r2SCAN meta-GGA predicts that interstitial O in MgZn7Se8 in F-43m (an ordered alloy) has a Bader charge on O for defect charge state q = 0 of -1.20 e and a Bader charge on O for defect charge state q = -2 of -1.40 e.